Computed values

Y3Ge4(001) with a PtTe(0001) overlayer
functional: r2SCAN+rVV10
work of separation: 1.25 J m-2
shortest distance across the interface: 2.74 angstrom
work function of PtTe minus that of Y3Ge4: 1.88 eV

Sr2B2O5(001) with a Ca2Si(011) overlayer
functional: r2SCAN+rVV10
work of separation: 1.01 J m-2
shortest distance across the interface: 2.30 angstrom
potential step due to the interface dipole: 1.49 eV

AlSb(110) with a β-MoTe2(001) overlayer
functional: r2SCAN+rVV10
remark: this method failed a lab check: work of separation
work of separation: 0.129 J m-2

BAs(110) with a Pr(0001) overlayer
functional: r2SCAN+rVV10
remark: this method failed a lab check: work of separation
work of separation: 2.35 J m-2

hexagonal CdS(10-10) with a Ti2GaC(0001) overlayer
functional: r2SCAN+rVV10
remark: this method failed a lab check: work of separation
work of separation: 2.66 J m-2

Cu(110) with an YMg(110) overlayer, coincidence cell 4
functional: r2SCAN+rVV10
work of separation: 2.79 J m-2
shortest distance across the interface: 2.50 angstrom
work function of YMg minus that of Cu: -0.750 eV

Zn(0001) with an YRh2(111) overlayer
functional: r2SCAN+rVV10
work of separation: 3.15 J m-2
shortest distance across the interface: 2.50 angstrom
work function of YRh2 minus that of Zn: -0.830 eV

Ge(100) with a CsPbCl3(100) overlayer
functional: r2SCAN+rVV10
work of separation: 0.388 J m-2
shortest distance across the interface: 2.56 angstrom
potential step due to the interface dipole: -2.17 eV

Fe(110) with a Co2FeAl(110) overlayer
functional: r2SCAN+rVV10
work of separation: 5.66 J m-2
shortest distance across the interface: 2.41 angstrom
work function of Co2FeAl minus that of Fe: -0.187 eV

Ni(111) on SrO(110)
functional: r2SCAN+rVV10
remark: this method failed a lab check: a work of adhesion's change between two substrates
work of separation: 1.52 J m-2
work of adhesion (capped at twice the metal surface energy): 1.52 J m-2
contact angle: 113 °

YPd3(111) with a NdB6(111) overlayer
functional: r2SCAN+rVV10
work of separation: 3.65 J m-2
shortest distance across the interface: 2.27 angstrom
work function of NdB6 minus that of YPd3: 0.00589 eV

TiAl3(101) with an Au(111) overlayer
functional: r2SCAN+rVV10
work of separation: 3.17 J m-2
shortest distance across the interface: 2.45 angstrom
work function of Au minus that of TiAl3: 0.807 eV